## Pca2₁ Hf0.5Zr0.5O2 with Y on 12.5% and Nb on 12.5% of the cation sites, fully relaxed, one Hf12Zr12Y4Nb4O64 SQS, uniform switching through the tetragonal P4_2/nmc structure
r2SCAN results
remark: the same calculation in r2SCAN+rVV10 missed its lab check; real films switch at far lower fields
intrinsic coercive field for forward switching, from the steepest slope of the energy path: 7.3 MV/cm
intrinsic coercive field from the maximum slope of the switching path, backward: 9.4 MV/cm

## aqueous silicon–hydrogen bond oxidation in the Si(GeH3)3–H cluster model of SiGe with HO2⁻ as the oxidizing agent, extra explicit H2O: 3, etchant: 1 mol/L, reaction type: multistep oxidation
ωB97M-V/SMD//B3LYP-D4 results
remark: this method missed its lab check
ΔG of the reactant complex vs. separated reactants (25 °C): 18.4 kJ mol⁻¹
free energy of the Si–O bond-forming transition state TS1 relative to the isolated reactants at 25 °C: 35.6 kJ mol⁻¹
ΔG of the adduct intermediate with respect to the separate reactants at 25 °C: 17.2 kJ mol⁻¹
free energy of the product complex with respect to the isolated reactants at 25 °C: -409.2 kJ mol⁻¹

## CaRu2P2 (I4/mmm, tetragonal), r2SCAN-optimized geometry
LAK + Boltzmann transport with a constant relaxation time results
remark: the same calculation in r2SCAN missed its lab check on Hall coefficients for a constant mean free path
ordinary Hall effect (OHE) coefficient in a weak a-axis magnetic field at 295 K (negative for electrons): 3.37 ×10⁻¹⁰ m³/C
ordinary Hall coefficient R_0 in the low-field limit (T = 295 K, H ∥ c, negative for electrons): -1.69 ×10⁻¹⁰ m³/C
orientation-averaged normal Hall coefficient at 295 K (low field, negative for n-type conduction): 1.68 ×10⁻¹⁰ m³/C

## TiAl (P4/mmm, tetragonal), superlattice intrinsic stacking fault (SISF) on (111), R = 1/6[11-2], in-plane biaxial strain ε = +2%
LDA on r2SCAN geometries results
remark: the same calculation in r2SCAN missed its lab check
planar fault energy: 136 mJ/m²

## Ta(110) with 25% of its top-layer atoms replaced by W
PBEsol results
remark: the added element's arrangement is assumed
work function Φ: 4.82 eV

## bare anatase TiO2(101), ordered monolayer of the thiol C6H6S (R-SH → RS* + H*, R = phenyl, H* on a surface anion), 3.45 molecules per nm², 2 per cell
optB88-vdW on rev-vdW-DF2 geometries results
remark: this kind of calculation missed its lab check; such changes were mostly too negative
WF shift vs. uncoated substrate (flat-band vacuum-level step): -0.51 eV

## single Cu adatom at a B-type step on Cu(111) with Ti in every other edge site
transition-state theory on RPBE with PBEsol's prefactor results
remark: the same calculation in r2SCAN+rVV10 missed its lab check on barriers; the slab's magnetism may be an artefact; the added element's arrangement is assumed
step-down hop rate per path at 25 °C: 7.6e+07 s⁻¹
step-down hop rate per path at 100 °C: 6.2e+08 s⁻¹
step-down hop rate per path at 250 °C: 6.8e+09 s⁻¹
step-down hop rate per path at 400 °C: 2.6e+10 s⁻¹

## diamond cubic Si (Fd-3m), Sb on Si's site, in its lowest form at each charge
DD-r2SCAN results
V_rel (q = +1, E_F = VBM): 11.8 Å3
relaxation volume (charge state +1, electron reservoir at the CBM): 9.1 Å3
biaxial strain coefficient of the formation energy ((001) plane, tensile strain positive) in charge state +1, Fermi energy at the valence-band maximum: -92 meV/%
dE^f/dε under [110] uniaxial tension, charge state +1, E_F = E_V: -43 meV/%

## gas-phase reaction GaCl2(NEtMe) → GaCl2(NHMe) + C2H4
r2SCAN-D4//PBE0-D3(BJ) results
remark: not checked against measurements
ΔrH(298 K): 85.0 kJ mol⁻¹

## WSi2, step along [001] on the (110) surface, C11b structure, unreconstructed, one layer high, from the vicinal (310) surface with terraces 4.5 Å wide
LDA on rescaled PBEsol geometries results
remark: such dipoles came out smaller than the few measured ones
step dipole moment per repeat unit (positive when it reduces the work function): -0.351 D

## gas-phase electron-impact dissociative ionization SiHClI2 + e⁻ → H⁺ + SiClI2 + 2e⁻
PBE0-D3(BJ)//ωB97X-D3(BJ) results
remark: not checked against measurements
0 K thermochemical threshold energy: 17.06 eV

## gas-phase reaction PbEt → Pb + Et
ωB97M(2)//PBE0-D3(BJ) results
remark: spin-orbit coupling is treated only roughly
BDE at 298 K: 125.6 kJ mol⁻¹